Simulation summary

TiN(100) surface without adsorbates, one impact of a neutral 50 eV Ar atom, incident along the normal, aimed at a point 0.1 Å from the highest atom, which is N, on a line that passes 0.10 Å from N at the top and 0.10 Å from Ti 2.2 Å below the top, slab at 0 K, depths below the host's highest atom, negative above it
functional: r²SCAN molecular dynamics
remark: one trajectory, not a mean
E_kin,proj(t = 26.3 fs): 7.29 eV
E_kin,proj(t = 48.5 fs): 0.51 eV
E_kin,proj(t = 112.3 fs): 2.57 eV
E_kin,proj(t = 143.1 fs): 5.29 eV
E_kin,proj(t = 167.1 fs): 6.20 eV
E_kin,proj(t = 191.2 fs): 6.24 eV

cubic Mg₃CdTe₄ (P4̄3m, #215), chromium-for-cadmium substitution, an ordered alloy
functional: r²SCAN+rVV10 with HSE06 band edges
remark: this method missed its lab check on levels
ZPL position for hole capture by a center of charge -1: 1.85 eV
relaxation energy for hole capture in charge state -1: 0.22 eV
mean phonon energy ħω for hole capture at q = -1: 25 meV
lower-bound Huang-Rhys factor for capture of a hole by the defect with charge -1: 8.8
classical barrier for nonradiative hole capture in charge state -1: 2.97 eV
emission linewidth at 300 K for hole capture by the -1 charge state: 0.26 eV